At the DFT-HSE06 level, YAlTeO₆ in P-31c shows a calculated VBM–CBM gap of 5.7 eV.
At the the bands' velocities (r²SCAN, with PBEsol's spin-orbit correction) level, Hf4MoIr3 in I4/mmm shows a r2SCAN plasma energy including any spin-orbit correction of 4.27 eV.
According to perturbation theory (r²SCAN), BeGeAsP in Cc has a high-frequency dielectric constant used as input to AMSET of 10.4.
At the DFT-r2SCAN level, Ca₂LaTaO₆ in Pc shows a bulk modulus B of 140 GPa.
At the phonons alone in r²SCAN, at 300 K level, V₅Al₂C₃ in R-3m shows an electronic mean free path ℓ at room temperature from r²SCAN, with any spin–orbit coupling correction included of 7.1 nm and a ρ_ph(300 K) from r2SCAN with any SOC correction of 23.53 μΩ-cm.
According to DFT-r2SCAN, Pr₂PdAs₂ in P6₃/mmc has a Drude plasma frequency calculated with r2SCAN of 1.83 eV, a line resistivity at 8 nm linewidth and 300 K (square cross-section, r2SCAN) of 119.1 μΩ-cm, a phonon-limited electrical resistivity at 77 K from the Ziman formula of 18.57 μΩ-cm, a r2SCAN Drude scattering time τ at room temperature of 15.0 fs, a temperature coefficient of resistivity (TCR) due to electron-phonon scattering at room temperature, calculated with r2SCAN of 0.350 % per K and a r2SCAN electrical resistivity anisotropy ratio (max/min) of 4.23.
According to Boltzmann equation in r²SCAN, pyroxene-type BiGaO₃ has a r2SCAN BTE coherent share of κ_lat at room temperature of 15.33 %, a ratio of largest to smallest principal lattice thermal conductivity at room temperature from the phonon Boltzmann equation at the r²SCAN level of 2.12, a minimum principal component of κ_ph(300 K) from the BTE at the r²SCAN level of 1.89 W/mK, a r2SCAN Boltzmann-equation mean phonon linewidth relative to frequency at room temperature of 2.80 % and an average κ_L at room temperature (BTE, r2SCAN) of 3.02 W/mK.
According to DFT-r2SCAN, AlZr₄N₃ in P6₃/mmc has a modulus of rigidity (G) of 123 GPa and a modulus of elasticity of 304 GPa.
At the DFT-r2SCAN level, Y₆Ir₂O in P2₁/c (remark: the magnetic order is undecided) shows a max. atomic moment of 0.01 Bohr magnetons, a saturation magnetic polarisation J_s of 0.02 T and a magnitude of the spin polarisation P at the Fermi energy of 2 %.
According to Boltzmann equation in r²SCAN, with Al's mass set to 150, chalcopyrite copper aluminum disulfide (temperature: 300, mass of: Al, mass: 150.0) has a wave-like tunneling fraction of the lattice thermal conductivity at room temperature from the Boltzmann transport equation in r2SCAN with the mass of one element altered of 0.88 %, a four-phonon scattering fraction for heat-carrying modes at room temperature from the Boltzmann transport equation with r2SCAN and an altered atomic mass for one element of 18.8 %, a phonon mean free path at 50% cumulative lattice thermal conductivity at room temperature (BTE, r2SCAN, one element's mass changed) of 365.7 nm, an a-axis lattice thermal conductivity κ_lat at room temperature with mass substitution on one element (r2SCAN, phonon BTE) of 12.59 W/mK, a κ_l,b (300 K, BTE, r2SCAN, mass substitution on one element) of 12.59 W/mK and a c-axis lattice thermal conductivity at room temperature from the Boltzmann transport equation in r2SCAN with the atomic mass of one element altered of 14.19 W/mK.
At the r²SCAN+rVV10 level, Mg₃HgTe₄ in P-43m shows an enthalpy of formation of -0.8 eV/atom.
According to DFT-PBEsol, Zr₃O(11-26) in R-3c has a surface energy γ of 2.0 J/m².